Simulation summary

According to PBE, CrFeCoSi (F-43m) (remark: doubtful) has a lattice parameter along the a axis of 5.642 Å, a density ρ of 7.205 g/cm³, a mean nearest-neighbor separation of 2.443 Å and a shortest interatomic contact of 2.443 Å. According to PBE, Pb₄SSeTe₂ (P1̄) has a lattice parameter along the a axis of 4.477 Å, a b lattice parameter of 7.754 Å and a unit-cell edge length c of 7.756 Å. At the PBE+D3(BJ) level, Mg_{Li} in LiInO₂ (P4/nmm) (+1.5% biaxial strain in the (001) plane (indexed on the ordered cell), 25% Mg doping) shows a lattice parameter along the a axis of 3.374 Å, a unit-cell edge length c of 8.450 Å, a mean dopant–neighbour distance over the 4 closest atoms of 1.921 Å and a relative variation of the volume per atom of 1.998 %. Experimentally, CoAl (Pm-3m) has a = 2.854 Å (β) and a density of 6.07 g/cm³ (pycnometric). According to PBE, B2 CoAl (Pm3̄m) has a lattice parameter along the a axis of 2.851 Å, a density ρ of 6.157 g/cm³, a mean nearest-neighbor separation of 2.469 Å and a mean interatomic distance between aluminum and its 8 nearest neighbouring atoms of 2.469 Å. When ZnO (P63mc) is measured, a = 3.249, c = 5.207 Å (wurtzite, 298 K, natural zincite) and the density is 5.68 g/cm³ (zincite, from specific gravity). According to PBEsol, wurtzite ZnO (P6₃mc) has a lattice parameter along the a axis of 3.230 Å, a unit-cell edge length c of 5.214 Å, a density ρ of 5.737 g/cm³, a mean nearest-neighbor separation of 1.969 Å and a shortest interatomic contact of 1.969 Å. According to PBEsol, Ga_{Zn} in LiZnSb (Cmc2₁) (1 out of 8) has a lattice parameter along the a axis of 4.466 Å, a b lattice parameter of 7.654 Å, a unit-cell edge length c of 7.052 Å, a mean dopant–neighbour distance over the 7 closest atoms of 2.817 Å and a relative variation of the volume per atom of 1.355 %. At the r2SCAN level, In₂GaAl₃P₃As₃ (Cm) shows a lattice parameter along the a axis of 7.000 Å, a b lattice parameter of 12.13 Å, a unit-cell edge length c of 6.980 Å, a density ρ of 4.149 g/cm³, a mean nearest-neighbor separation of 2.417 Å and an angle β between the conventional lattice vectors a and c of 109.5 degrees. According to PBEsol, Ga substituting for Zn in Zn3Al2S6 (R3) (1 in 9) has a lattice parameter along the a axis of 6.519 Å, a unit-cell edge length c of 18.32 Å, a mean dopant–neighbour distance over the 4 closest atoms of 2.439 Å and a relative variation of the volume per atom of 1.262 %. At the PBE level, Fe_{Zn} in ordered Mg₀.₅Zn₀.₅O (Pmn2₁) (1 out of 8) shows a lattice parameter along the a axis of 3.315 Å, a b lattice parameter of 5.667 Å, a unit-cell edge length c of 5.239 Å, a mean dopant–neighbour distance over the 4 closest atoms of 2.008 Å and a relative variation of the volume per atom of 0.194 %. At the PBEsol level, MgGaAlO₄ (Imma) shows a lattice parameter along the a axis of 5.781 Å, a b lattice parameter of 5.858 Å and a unit-cell edge length c of 8.255 Å. According to PBEsol, InAl₂P₃ (Imm2) has a lattice parameter along the a axis of 3.960 Å, a b lattice parameter of 11.87 Å, a unit-cell edge length c of 5.602 Å, a density ρ of 3.300 g/cm³, a mean nearest-neighbor separation of 2.391 Å and a shortest interatomic contact of 2.363 Å. According to PBE+D3(BJ), BiSb₃Se₂Te₄ (P1) has a lattice parameter along the a axis of 4.214 Å, a b lattice parameter of 7.308 Å and a unit-cell edge length c of 10.11 Å. At the PBE+D3(BJ) level, SrSbSe₃ (R3̄) shows a lattice parameter along the a axis of 7.181 Å, a unit-cell edge length c of 21.13 Å, a density ρ of 4.711 g/cm³, a mean nearest-neighbor separation of 2.632 Å and a mean interlayer spacing ⟨d⟩ of 7.045 Å. At the PBE+D3(BJ) level, As_{Se} (site 1 of 2) in Pt₂SSe₂Te (Pm) (1 out of 8) shows a lattice parameter along the a axis of 4.914 Å, a b lattice parameter of 3.795 Å, a unit-cell edge length c of 6.565 Å, a mean dopant–neighbour distance over the 3 closest atoms of 2.544 Å and a relative variation of the volume per atom of -0.232 %. At the PBEsol level, N substituting for O (site 2 of 6) in HgZnSeSO8 (Pm) (1 in 16) shows a lattice parameter along the a axis of 4.934 Å, a b lattice parameter of 6.532 Å, a unit-cell edge length c of 4.868 Å, a mean shortest interatomic distance from the doping site of 1.820 Å and a relative variation of the volume per atom of 2.985 %. According to r2SCAN, N_{O} (4-fold site) in InAlO₃ (P6₃/mmc) (1 out of 18) has a lattice parameter along the a axis of 3.255 Å, a unit-cell edge length c of 11.95 Å, a mean shortest interatomic distance from the doping site of 1.907 Å and a relative variation of the volume per atom of 0.620 %.